Q: What does DFT (r2SCAN) give for Pt_Cu in CaCu2Ga3 intermetallic (P6/mmm) (1 out of 12)?
A: The electronic DOS in a window of about ±0.4 eV centered on the Fermi energy is 0.257 states/eV per atom.

Q: What does MS-PBEl give for neutral V_Ca (site 1 of 2) in Ca8As5P (I-4) (simulation box of 28 atoms)?
A: The electronic DOS in a window of about ±0.4 eV centered on the Fermi energy is 0.480 states/eV per atom.

Task: estimate the DFT (r2SCAN) result for Sn_In in Mg3HfIn4 intermetallic (C2/m) (1 out of 16).
Answer: electronic DOS in a window of about ±0.4 eV centered on the Fermi energy 0.436 states/eV per atom

Task: estimate the DFT (PBEsol) result for Zr2Ir6B (Fm-3m).
Answer: electronic DOS in a window of about ±0.4 eV centered on the Fermi energy 0.380 states/eV per atom

Q: What does hybrid DFT (HSE06) give for neutral V_S in La3Sb2S (P-3m1) (simulation box of 24 atoms)?
A: The electronic DOS in a window of about ±0.4 eV centered on the Fermi energy is 0.337 states/eV per atom.

Task: estimate the rev-vdW-DF2 result for WC-type TaN.
Answer: electronic DOS in a window of about ±0.4 eV centered on the Fermi energy 0.058 states/eV per atom

Q: What does DFT (r2SCAN) give for Sr_Nb (site 1 of 3) in Nb5Si3 (niobium silicide) (Fmmm) (1 out of 20)?
A: The electronic DOS in a window of about ±0.4 eV centered on the Fermi energy is 0.402 states/eV per atom.

Task: estimate the hybrid DFT (HSE06) result for Ag substituting for Cu (site 1 of 2) in Cu3Si (Pmmn) (1 in 24).
Answer: electronic DOS in a window of about ±0.4 eV centered on the Fermi energy 0.213 states/eV per atom

Task: estimate the hybrid DFT (HSE06) result for neutral Rh_Ru in TaRu2Rh intermetallic (P4/mmm) (simulation box of 32 atoms).
Answer: electronic DOS in a window of about ±0.4 eV centered on the Fermi energy 0.719 states/eV per atom

Task: estimate the DFT (PBEsol) result for LaScP (I4/mmm).
Answer: electronic DOS in a window of about ±0.4 eV centered on the Fermi energy 1.210 states/eV per atom

Task: estimate the OFR2 result for neutral B_i in RuPtO4 (ruthenium platinum oxide) (P21/c) (simulation box of 24 atoms).
Answer: electronic DOS in a window of about ±0.4 eV centered on the Fermi energy 0.399 states/eV per atom

Task: estimate the DFT (PBEsol) result for Sb substituting for Sn (site 1 of 2) in SnGe (P-4m2) (1 in 16).
Answer: electronic DOS in a window of about ±0.4 eV centered on the Fermi energy 0.168 states/eV per atom

Task: estimate the vdW-DF-cx result for Cl_S in Sn3Ge2S2Se8 (P-3m1) (1 out of 6).
Answer: electronic DOS in a window of about ±0.4 eV centered on the Fermi energy 0.356 states/eV per atom

Q: What does DFT (PBEsol) give for Hf6NiSe2 (hafnium nickel selenide) (P31m)?
A: The electronic DOS in a window of about ±0.4 eV centered on the Fermi energy is 0.605 states/eV per atom.

Task: estimate the rev-vdW-DF2 result for neutral Ir_Pt in LaIr3Pt2 intermetallic (P6/mmm) (simulation box of 36 atoms).
Answer: electronic DOS in a window of about ±0.4 eV centered on the Fermi energy 0.876 states/eV per atom

Task: estimate the DFT (r2SCAN) result for neutral Mg_Pt in MgPtAl5 intermetallic (P4/mmm) (simulation box of 28 atoms).
Answer: electronic DOS in a window of about ±0.4 eV centered on the Fermi energy 0.322 states/eV per atom

Q: What does hybrid DFT (HSE06) give for S substituting for O (3-fold site) in NaRuBi2O6 (R3) (1 in 18)?
A: The electronic DOS in a window of about ±0.4 eV centered on the Fermi energy is 0.290 states/eV per atom.

Task: estimate the DFT (PBEsol) result for neutral V_Ni in PdNiIn2 intermetallic (Fm-3m) (simulation box of 32 atoms).
Answer: electronic DOS in a window of about ±0.4 eV centered on the Fermi energy 0.434 states/eV per atom

Q: What does DFT (PBEsol) give for Se_Cl in La5Sn3Cl (lanthanum tin chloride) (P63/mcm) (1 out of 4)?
A: The electronic DOS in a window of about ±0.4 eV centered on the Fermi energy is 0.837 states/eV per atom.

Task: estimate the hybrid DFT (HSE06) result for C54 TiSi2.
Answer: electronic DOS in a window of about ±0.4 eV centered on the Fermi energy 0.282 states/eV per atom

Q: What does r2SCAN+D4 give for Ca3Zn4 intermetallic (Immm)?
A: The electronic DOS in a window of about ±0.4 eV centered on the Fermi energy is 0.644 states/eV per atom.

Q: What does DFT (PBEsol) give for neutral Zr_i in Zr3NO (R-3) (simulation box of 30 atoms)?
A: The electronic DOS in a window of about ±0.4 eV centered on the Fermi energy is 0.446 states/eV per atom.

Q: What does DFT (PBEsol) give for neutral V_Ba (site 2 of 3) in Ba3LaS4 (barium lanthanum sulfide) (P2/c) (simulation box of 32 atoms)?
A: The electronic DOS in a window of about ±0.4 eV centered on the Fermi energy is 0.233 states/eV per atom.

Q: What does DFT (r2SCAN) give for Ta_Hf in HfTe3 (hafnium telluride) (P21/m) (1 out of 8)?
A: The electronic DOS in a window of about ±0.4 eV centered on the Fermi energy is 0.258 states/eV per atom.

Q: What does DFT (PBEsol) give for neutral V_Si in Sr5Si2As (I4/mcm) (simulation box of 32 atoms) (remark: doubtful: it relaxed to a cell whose proportions differ from the given one's by over 8%)?
A: The electronic DOS in a window of about ±0.4 eV centered on the Fermi energy is 0.462 states/eV per atom.

Q: What does vdW-DF3-opt2 give for Ti2Co3NiSi4 (titanium cobalt nickel silicide) (C222)?
A: The electronic DOS in a window of about ±0.4 eV centered on the Fermi energy is 0.675 states/eV per atom.

Task: estimate the DFT (r2SCAN) result for Ni3Au (I4/mmm).
Answer: electronic DOS in a window of about ±0.4 eV centered on the Fermi energy 1.189 states/eV per atom, spin polarization near the Fermi level -74.02 % and maximum local spin moment 0.682 Bohr magnetons

Task: estimate the AM05 result for a neutral Sr vacancy in Sr2TiAlO6 (Fm-3m) (40-atom cell).
Answer: electronic DOS in a window of about ±0.4 eV centered on the Fermi energy 0.651 states/eV per atom

Task: estimate the DFT (PBEsol) result for neutral W_Ti (next to 8 Ti and 6 W) in Ti3W5 intermetallic (C2/m) (simulation box of 24 atoms).
Answer: electronic DOS in a window of about ±0.4 eV centered on the Fermi energy 0.913 states/eV per atom

Q: What does DFT (r2SCAN) give for BaPtCu intermetallic (P-6m2)?
A: The electronic DOS in a window of about ±0.4 eV centered on the Fermi energy is 0.401 states/eV per atom.

Q: What does SOGGA give for Pb_Ge in Hf3Ta2Ge3 (hafnium tantalum germanide) (P63/mcm) (1 out of 12)?
A: The electronic DOS in a window of about ±0.4 eV centered on the Fermi energy is 0.544 states/eV per atom.

Task: estimate the DFT (PBEsol) result for Br_B (site 2 of 3) in YB4 (yttrium boride) (P4/mbm) (1 out of 32).
Answer: electronic DOS in a window of about ±0.4 eV centered on the Fermi energy 0.161 states/eV per atom